First-principles data

baddeleyite (zirconia), substitutional lanthanum on the zirconium site (LaZr), charge +1, spin 1, about C1 symmetry, nucleus: Zr with 7 O at 2.05 to 2.21 Å, 2.05 Å from the atom with the most spin by PBEsol on HSE06 geometries (remark: a lower, rearranged state exists) => quadrupolar coupling constant of ⁹¹Zr 14.5 MHz, Voronoi spin population of the atom -0.016 electrons
HfZrO4 (HZO) (Pc), carbon–vacancy defect pair (CO–VO), polar orthorhombic phase, Hf and Zr in alternate (001) planes, charge +3, spin 1/2, on the O site with 1 Hf and 2 Zr at a mean 2.11 Å and the O site with 2 Hf and 1 Zr at a mean 2.11 Å, about C1 symmetry, nucleus: Zr with 6 O at 2.04 to 2.28 Å and 1 C at 2.27 Å, 2.27 Å from the atom with the most spin by PBEsol on HSE06 geometries => quadrupolar coupling constant of ⁹¹Zr -62.8 MHz, Voronoi spin population of the atom 0.061 electrons